First-principles data

| formula | symmetry | method | result | experiment |
|---|---|---|---|---|
| Y<sub>4</sub>As<sub>2</sub>Te<sub>3</sub> | P-3m1 | r2SCAN+rVV10 | ρ 5.52 g/cm^3; energy above the convex hull of competing phases 102 meV atom⁻¹; cohesive energy (E<sub>coh</sub>) 5.09 eV/atom | - |
| NbSbO4 | Pnc2 | r2SCAN+U | ρ 5.69 g/cm^3; energy above the convex hull of competing phases 96 meV atom⁻¹ | NbSbO4 (stibiocolumbite, Pna21): density = 5.68 g/cm³ |
| PdK<sub>2</sub>Te<sub>2</sub> | Immm | r²SCAN | ρ 4.46 g/cm^3; energy above the convex hull of competing phases -32 meV atom⁻¹ | - |
| Mo<sub>2</sub>ThSi<sub>2</sub>C | P4/mmm | r²SCAN | ρ 8.51 g/cm^3; energy above the convex hull of competing phases -49 meV atom⁻¹; cohesive energy (E<sub>coh</sub>) 6.24 eV/atom; DOS at E<sub>F</sub> 0.41 per eV per atom | - |
| Ca2Bi4O7I2 | Cmm2 | r2SCAN+rVV10 | ρ 6.89 g/cm^3; energy above the convex hull of competing phases 144 meV atom⁻¹; cohesive energy (E<sub>coh</sub>) 4.17 eV/atom | - |
| Ga(OH)F2 | Cc | r2SCAN+rVV10 | ρ 4.60 g/cm^3; energy above the convex hull of competing phases 7 meV atom⁻¹; cohesive energy (E<sub>coh</sub>) 4.28 eV/atom | - |
| MoTaRbO<sub>6</sub> | Ima2 | r²SCAN | ρ 5.33 g/cm^3; cohesive energy (E<sub>coh</sub>) 6.08 eV/atom | - |
| TlCoCl3 | Pm-3m | r2SCAN+rVV10 | ρ 5.35 g/cm^3; cohesive energy (E<sub>coh</sub>) 3.35 eV/atom | - |
| CuMnSb<sub>6</sub>Te<sub>2</sub> | P-3m1 | GGA-PBE | ρ 5.88 g/cm^3; energy above the convex hull of competing phases 32 meV atom⁻¹; cohesive energy (E<sub>coh</sub>) 2.87 eV/atom; DOS at E<sub>F</sub> 0.29 per eV per atom | - |
| Ca5YIr2 | P2/c | r²SCAN | ρ 4.69 g/cm^3; energy above the convex hull of competing phases 25 meV atom⁻¹; cohesive energy (E<sub>coh</sub>) 3.98 eV/atom; DOS at E<sub>F</sub> 0.61 per eV per atom | - |
| Rb2LiYF6 | Fm-3m | GGA-PBE | ρ 3.85 g/cm^3; energy above the convex hull of competing phases 24 meV atom⁻¹; cohesive energy (E<sub>coh</sub>) 4.76 eV/atom | - |
| PtPdBr<sub>8</sub> | I-4 | r2SCAN+rVV10 | ρ 5.57 g/cm^3; energy above the convex hull of competing phases 4 meV atom⁻¹; cohesive energy (E<sub>coh</sub>) 2.54 eV/atom | - |
| YFeC | P42/mmc | r²SCAN | ρ 5.43 g/cm^3; cohesive energy (E<sub>coh</sub>) 5.74 eV/atom; DOS at E<sub>F</sub> 0.218 per eV per atom | - |
| Mo7O(P2O7)6 | Amm2 | r2SCAN+U | ρ 3.38 g/cm^3; energy above the convex hull of competing phases 51 meV atom⁻¹ | - |
| BeMgSi | P6<sub>3</sub>/mmc | r²SCAN | ρ 2.19 g/cm^3; energy above the convex hull of competing phases 110 meV atom⁻¹; cohesive energy (E<sub>coh</sub>) 3.38 eV/atom; DOS at E<sub>F</sub> 0.13 per eV per atom | - |
| OsPtBiO<sub>6</sub> | P312 | r²SCAN | ρ 9.72 g/cm^3; cohesive energy (E<sub>coh</sub>) 4.67 eV/atom | - |
| CrHgBaF<sub>4</sub> | I-4m2 | r2SCAN+U | ρ 5.86 g/cm^3 | - |
| Fe<sub>2</sub>RbF<sub>6</sub> | Imma | r2SCAN+U | ρ 3.67 g/cm^3; energy above the convex hull of competing phases 3 meV atom⁻¹ | - |
| GaZnSbTe | Pmn2<sub>1</sub> | r2SCAN+rVV10 | ρ 5.63 g/cm^3; energy above the convex hull of competing phases 24 meV atom⁻¹; cohesive energy (E<sub>coh</sub>) 2.85 eV/atom | - |
| LuCo4B | P6/mmm | r²SCAN | ρ 9.75 g/cm^3; energy above the convex hull of competing phases 50 meV atom⁻¹; cohesive energy (E<sub>coh</sub>) 5.14 eV/atom; DOS at E<sub>F</sub> 0.59 per eV per atom | - |
| AcKRb<sub>2</sub>Cl<sub>6</sub> | Fm-3m | r2SCAN+rVV10 | ρ 2.83 g/cm^3; cohesive energy (E<sub>coh</sub>) 3.86 eV/atom | - |
| CsGaSe2 | I-4m2 | r2SCAN+rVV10 | ρ 5.15 g/cm^3; cohesive energy (E<sub>coh</sub>) 3.39 eV/atom | - |
| Mn<sub>3</sub>Lu<sub>2</sub>Se<sub>6</sub> | C222 | r2SCAN+rVV10 | ρ 6.03 g/cm^3; energy above the convex hull of competing phases 109 meV atom⁻¹; cohesive energy (E<sub>coh</sub>) 4.60 eV/atom | - |
| silver gallate | Pna2<sub>1</sub> | r²SCAN | ρ 6.39 g/cm^3; energy above the convex hull of competing phases 89 meV atom⁻¹; cohesive energy (E<sub>coh</sub>) 4.18 eV/atom | - |